First-principles data

r2SCAN+rVV10 run on Na2PtBr6 in R-3 finished: elastic constant (C11) = 36.0 GPa, elastic constant (C12) = 13.6 GPa, elastic constant (C13) = 10.0 GPa, elastic constant (C33) = 21.4 GPa, elastic constant (C44) = 9.2 GPa, elastic constant (C14) = 0.6 GPa
r2SCAN run on tribarium tungstate (Ba3WO6) in P-1, no. 2 finished: elastic constant (C24) = 5.6 GPa, elastic constant (C25) = -7.6 GPa, elastic constant (C26) = -12.5 GPa, elastic constant (C34) = 3.6 GPa, elastic constant (C35) = 5.1 GPa, elastic constant (C36) = -10.5 GPa